Calculations on MgCd3Te4 [P3m1] (-1% uniaxial strain along [1-100]) with MACE-MPA-0 (machine-learned potential) yield a softest optical mode frequency at q = 0 (negative if unstable) of 23.18 cm^-1.
Calculations on Fr2AgScBr2Cl4 [I4/mmm] with r2SCAN yield a softest optical mode frequency at q = 0 (negative if unstable) of 30.80 cm^-1, a ⟨ε_∞⟩ of 3.422, a direction-averaged n(0) of 1.850 and a birefringence (n_e − n_o) of 0.067.
With PET-MAD-S 1.6 (machine-learned potential), we obtain for TiRh3 [Pm-3m] (+1.5% uniaxial strain along [111]) a softest optical mode frequency at q = 0 (negative if unstable) of 160.4 cm^-1.
Calculations on ZnTa2O6 [P42/mnm] with PBEsol yield a softest optical mode frequency at q = 0 (negative if unstable) of 33.80 cm^-1.